FeSi-type MnSi, -0.5% biaxial strain parallel to (001)
functional: PBEsol
density of states N(E) averaged over approximately EF ± 0.2 eV: 0.661 states/eV per atom
spin polarisation in the vicinity of the Fermi level: -46.16 %
maximum site-projected spin moment: 1.012 μB
experimental value: unstrained MnSi (B20, P213): ordered moment = 0.4 μB (for Mn, approximate, low-temperature helical phase)

Co2FeMg in P4/mmm
functional: PBEsol
density of states N(E) averaged over approximately EF ± 0.2 eV: 0.787 states/eV per atom
⟨vF⟩: 2.307 10⁵ m/s
spin polarisation in the vicinity of the Fermi level: -19.68 %
maximum site-projected spin moment: 2.504 μB

Co3Ge2 in P-6m2, +1.5% uniaxial deformation along [0001], cell otherwise fixed
functional: LDA
density of states N(E) averaged over approximately EF ± 0.2 eV: 1.086 states/eV per atom
spin polarisation in the vicinity of the Fermi level: -34.10 %
maximum site-projected spin moment: 0.596 μB

CoAl3 in P4/mmm, under uniaxial strain of -1.2% in the [100] direction
functional: PBE
density of states N(E) averaged over approximately EF ± 0.2 eV: 0.441 states/eV per atom
⟨vF⟩: 5.832 10⁵ m/s
elastic strain energy: 1.256 meV/atom
uniaxial stress (+ tensile, − compressive): -2.387 GPa